First-principles data

We ran r2SCAN+rVV10 on a substitutional vanadium impurity at the Mo site in MoCu2Se4 (space group I-42m) (1 of 5 replaced) and found that its calculated largest gap near EF is 0.953 eV and its calculated HOMO-LUMO gap is 0.000 eV.
We ran DFT (LDA) on the point defect Sb_Te (next to 3 Ta) in TaHf2S4Te2 (space group P3m1) (1 of 8 replaced) and found that its DOS within ~0.4 eV of EF is 0.354 states/eV per atom.
We ran PET-MAD-S 1.6 (machine-learned potential) on HgNaRbF6 (space group P312) (remark: without LO-TO splitting) and found that its highest-frequency Γ mode without LO–TO splitting is 453 cm-1.
When the point defect V_Ba^{×} (site 3 of 3) in Nb4Ba3KO12 (space group P4/mmm) (40-site supercell) is calculated with DFT (r2SCAN), the DOS within ~0.4 eV of EF is 0.193 states/eV per atom.